{"compound": "K2HgSnTe4", "space_group": "I-42m", "method": "vdW-DF3-opt1", "ΔHf [eV atom⁻¹]": -0.58}
{"compound": "Sr3CaFe4O12", "space_group": "Amm2", "method": "PBEsol+DMFT", "max. long-lived d moment (PM state) [μB]": 3.692, "maximum instantaneous local moment of a d shell [μB]": 3.861}
{"compound": "Co3PtNi3", "space_group": "No. 176", "system": "(0001) slab, 6.1 Å thick", "method": "HSE06", "density of states N(E) averaged over approximately EF ± 0.2 eV [states/eV per atom]": 0.195, "spin polarization near the Fermi level [%]": 12.48, "largest on-site spin moment [μB]": 2.340}
{"compound": "ordered Ge0.125Si0.875", "space_group": "No. 13", "system": "neutral Ge interstitial, 32-atom simulation cell", "method": "r2SCAN", "calculated E_LUMO − E_HOMO [eV]": 0.095}
{"compound": "Ba5CaO6", "space_group": "No. 12", "method": "r2SCAN", "remark": "doubtful", "average electron effective mass [m₀]": 0.52}
{"compound": "Nb2MoGa2", "space_group": "No. 127", "system": "(100) slab, 10.1 Å thick", "method": "r2SCAN", "density of states N(E) averaged over approximately EF ± 0.2 eV [states/eV per atom]": 0.666}
{"compound": "Ga3N2P", "space_group": "No. 8", "method": "LDA", "calculated E_LUMO − E_HOMO [eV]": 0.109}
{"compound": "Mg2PdSn2", "system": "slab cut parallel to the (101) plane, roughly 9 angstroms thick, using the ordered phase's crystallographic axes", "method": "PBEsol", "unit cell dimension a [Å]": 4.655, "cell parameter along the b axis [Å]": 20.13, "mean nearest-neighbour (NN) spacing [Å]": 2.699, "distance between the outermost atomic planes [Å]": 7.733}
{"compound": "NiSbAs", "space_group": "Pmn21", "system": "neutral Sb-on-Ni antisite, 24-atom cell", "method": "r2SCAN", "mean radial shift ⟨Δr⟩ of the defect's first neighbours (negative if inward) [Å]": 0.274, "maximum displacement of a host atom from its unrelaxed position [Å]": 0.322}
{"compound": "ordered Hf0.5Ti1.5GaSi2", "space_group": "No. 8", "method": "r2SCAN", "atomic volume [Å³ per atom]": 15.4}
{"compound": "cubic antiperovskite Ca3GeO", "space_group": "No. 221", "system": "Zr substitutional on Ca, site fraction 1/21", "method": "r2SCAN", "net spin magnetic moment per cell [μB]": 1.926, "largest on-site spin moment [μB]": 0.815}
{"compound": "Nb24Te7Br", "space_group": "No. 65", "system": "pair in the far arrangement", "method": "MACE-MPA-0 (machine-learned potential)", "pair binding energy (negative = bound) [eV]": 0.036}
{"compound": "Ti2Pd2In", "space_group": "No. 127", "method": "r2SCAN", "ΔHf [eV atom⁻¹]": -0.55}
{"compound": "PtAu2Cu3", "space_group": "C2/m", "system": "neutral O interstitial, 36-atom cell", "method": "SOGGA", "density of states N(E) averaged over approximately EF ± 0.4 eV [states/eV per atom]": 0.364}
{"compound": "Hf4Ti4C5", "space_group": "No. 160", "method": "PET-MAD-S 1.6 (machine-learned potential)", "bulk modulus K [GPa]": 147}
{"compound": "Ce2S3", "system": "slab cut parallel to the (001) plane, ≈8 Å thick, S → Se substitution at the outermost S sites", "method": "PBEsol", "density of states N(E) averaged over approximately EF ± 0.2 eV [states/eV per atom]": 2.919, "spin polarization near the Fermi level [%]": 92.26, "largest on-site spin moment [μB]": 0.873}
{"compound": "MgMn5O8", "space_group": "No. 119", "system": "Fe substitutional on Mn (site 1 of 2), site fraction 1/10", "method": "LDA", "remark": "not the ground state; doubtful: the moment doesn't fit the electron count, so bands are partly filled on this k-mesh", "calculated E_LUMO − E_HOMO [eV]": 0.000}
{"compound": "Cd2TaNbO7", "space_group": "No. 8", "method": "optB88-vdW", "average electron effective mass [m₀]": 0.73}
{"compound": "VIrCuGa", "system": "slab cut parallel to the (110) plane, ~10 Å thick", "method": "BLYP", "density of states N(E) averaged over approximately EF ± 0.2 eV [states/eV per atom]": 0.567, "spin polarization near the Fermi level [%]": -4.45, "largest on-site spin moment [μB]": 1.428}
{"compound": "ordered Hf0.5Zr0.5IrSn", "space_group": "No. 31", "method": "SCAN", "remark": "doubtful: it includes the strain energy of another functional's geometry", "ΔHf [eV atom⁻¹]": -0.67}
{"compound": "La8Sn5P", "space_group": "I-4", "system": "Pb substituting for Sn (site 1 of 2), 1 in 10", "method": "r2SCAN", "substitutional energy [eV]": 0.19}
{"compound": "Ti2Co3Ge", "space_group": "No. 194", "method": "LDA", "density of states N(E) averaged over approximately EF ± 0.4 eV [states/eV per atom]": 1.186}
{"compound": "GeSi4C2", "space_group": "No. 8", "method": "BEEF-vdW", "density of states N(E) averaged over approximately EF ± 0.4 eV [states/eV per atom]": 0.179}
{"compound": "Co3In2O8", "space_group": "C2/m", "method": "HSE06", "remark": "doubtful: it includes the strain energy of another functional's geometry", "ΔHf [eV atom⁻¹]": -1.34}